Computed values

Zn2HfGeO6 (R3, No. 146) by DFT-PBEsol -> computed lowest direct bandgap 2.554 eV
C2H6Se6 (P2_1/c, No. 14) by PBE0 -> computed lowest direct bandgap 1.708 eV
LuSiO (R-3m, No. 166) by DFT-HSE06 -> computed lowest direct bandgap 1.659 eV, mh* (harmonic average over directions) 0.618 m_e, shear modulus (VRH average) 73.09 GPa, E_Hill 181.5 GPa, second-order elastic constant C11 225.5 GPa, second-order elastic constant C12 84.53 GPa
C31H19N3 (Cc), at 1.5 GPa by RS-DDH -> computed lowest direct bandgap 3.901 eV